Computed values

[WC] HfMn4Zn (No. 216): density of states within about 0.4 eV of the Fermi level = 1.231 states/eV per atom
[v2-sregTM] Ti4MnCr (No. 67), SL with (m, n) = (2, 2): density of states within about 0.4 eV of the Fermi level = 1.278 states/eV per atom, spin polarisation near the Fermi level = -12.06 %, largest spin moment on one atom = 1.764 μB
[vdW-DF-cx] SbInO3 (R3c): formation energy = -1.54 eV/atom
[MS-B86bl] TiPt2Se3S3 (No. 148), SL with (m, n) = (2, 2) (remark: doubtful: it includes the strain energy of another functional's geometry): formation energy = -0.54 eV/atom
[DFT-PBEsol] MgLuAu2Zn2 (No. 164): formation energy = -0.54 eV/atom
[DFT-PBEsol] Mg2CrMoN4 (No. 164), SL with (m, n) = (2, 2): density of states within about 0.4 eV of the Fermi level = 0.089 states/eV per atom
[DFT-HSE06] ZnGa2Se4 (No. 111) (remark: doubtful): hole mass (harmonic mean over directions) = 0.402 m_e
[DFT-r2SCAN] CuPdAu2Ni2Sn4 (No. 156), SL with (m, n) = (1, 1): formation energy = -0.14 eV/atom
[PET-OMAD-S (machine-learned potential)] BiInAsP (R3m), 1 + 1 superlattice: volume = 23.5 Å³/atom
[DFT-r2SCAN] Co2C (No. 58): density of states within about 0.4 eV of the Fermi level = 0.981 states/eV per atom
[LDA+U+SOC] CsScO2 (R-3m): mean electron effective mass = 0.42 m_e
[DFT-PBEsol] Fe2CoGa (No. 216): net magnetic moment = 1.25 μB/atom; vs measured: Fe2CoGa (L2_1, Fm-3m): saturation moment per atom 1.27 μB